First-principles data

complexation of aqueous [CrO2(OH)2] by C6H8O7 to form [CrO2(C6H7O7)(OH)] with loss of H2O, ligand, in any protonation state: citrate by ωB97M-V/C-PCM//B3LYP-D4 with no outer waters (remark: not checked against measurements, and ωB97M-V/SMD's mean absolute error on binding constants is 9.3 log units) -> log K value for the reaction at 25 °C -4.1
the aqueous equilibrium [Zr(OH)4(H2O)2] + C3H7NO3 ⇌ [Zr(C3H6NO3)(OH)3(H2O)] + 2 H2O, ligand, in any protonation state: L-serinate by ωB97M-V/C-PCM//B3LYP-D4 with no outer waters (remark: not checked against measurements, and ωB97M-V/SMD's mean absolute error on binding constants is 9.3 log units) -> log K value for the reaction at 25 °C 9.0